First-principles data

In experiments on unstrained NaNbO3 (Pbcm), the band gap is 3.48 eV. We ran PBE+rVV10L on NaNbO3 [R3m] (+0.8% uniaxial strain along [0001]) and found that its calculated energy band gap is 2.51 eV.
We ran GGA-PBEsol on Ta2LiKO6 [#155] and found that its formation energy from the elements is -2.71 eV atom⁻¹.
We ran WC on MnCoTe2 [#164] (remark: doubtful: it includes the strain energy of another functional's geometry) and found that its formation energy from the elements is -0.06 eV atom⁻¹.
We ran PET-MAD-S 1.6+D3(BJ) (machine-learned potential) on GaIn2PAs2 [#115] (remark: without LO-TO splitting) and found that its ω_max(Γ) is 340 cm⁻¹.